Calculated properties

Calculations on the Hg(Zn) defect in cubic ordered Hf0.5Ti0.5Zn (Fm-3m) (1-in-16 replacement) with SCAN+rVV10 yield a density of states N(E) averaged over approximately E_F ± 0.4 eV of 0.581 states/eV per atom.

With GFN1-xTB (tight binding), we obtain for the Se(O) defect (5-fold site) in tetragonal Ti4O5 (I4/m) (1-in-20 replacement) a density of states N(E) averaged over approximately E_F ± 0.4 eV of 2.061 states/eV per atom.

With PBEsol, we obtain for a neutral Si vacancy in Ta2RuCoSi2 (R-3m) (24-atom cell) a density of states N(E) averaged over approximately E_F ± 0.4 eV of 0.667 states/eV per atom.

With r²SCAN, we obtain for tetragonal YCu4Al2 (I4/mmm) a density of states N(E) averaged over approximately E_F ± 0.4 eV of 0.345 states/eV per atom.

Calculations on the Ga(Si) defect (site 3 of 5) in trigonal Ge2Si5C5 (P3m1) (1-in-20 replacement) with HSE06 yield a density of states N(E) averaged over approximately E_F ± 0.4 eV of 0.086 states/eV per atom.

With SCAN+rVV10, we obtain for the neutral V(Hf) defect in cubic HfFe4Al (F-43m) (24 atoms/cell) a density of states N(E) averaged over approximately E_F ± 0.4 eV of 0.732 states/eV per atom, a spin polarization near E_F of -19.25 %, a net spin magnetisation per cell of 30.03 Bohr magnetons and a maximum local spin moment of 2.064 Bohr magnetons.

With HSE12s, we obtain for Ca substituting for Sr (site 1 of 2) in Sr3Zr2RuO9 (P4/mmm) (1 in 6) a density of states N(E) averaged over approximately E_F ± 0.4 eV of 0.002 states/eV per atom, a net spin magnetisation per cell of 4 Bohr magnetons and a maximum local spin moment of 1.292 Bohr magnetons.

With rev-vdW-DF2, we obtain for trigonal Sn2SiGeTe6 (P31m) a density of states N(E) averaged over approximately E_F ± 0.4 eV of 0.362 states/eV per atom and an E_mix (ref. SnSiTe3 and SnGeTe3, both P-31m) of 1.296 meV/atom.

Calculations on a neutral V-on-Nb antisite (site 1 of 2) in Ta4Nb3VC8 (P2/m) (32-atom cell) with r²SCAN yield a density of states N(E) averaged over approximately E_F ± 0.4 eV of 0.379 states/eV per atom.

With HSE06, we obtain for the Fe(Cu) defect (next to 3 In and 6 Y) in trigonal YCuIn (P31m) (1-in-9 replacement) a density of states N(E) averaged over approximately E_F ± 0.4 eV of 0.379 states/eV per atom, a spin polarization near E_F of -0.88 %, a net spin magnetisation per cell of 2.057 Bohr magnetons and a maximum local spin moment of 2.919 Bohr magnetons.

With PBEsol, we obtain for a neutral O interstitial in MgFe6P4 (P-6m2) (33-atom cell) (remark: doubtful: the average over energy may be far from the value at the Fermi level itself, and can even change the other way) a density of states N(E) averaged over approximately E_F ± 0.4 eV of 0.994 states/eV per atom.

Calculations on tetragonal Ti3TaRu2 (P4/mmm) with r²SCAN yield a density of states N(E) averaged over approximately E_F ± 0.4 eV of 0.615 states/eV per atom.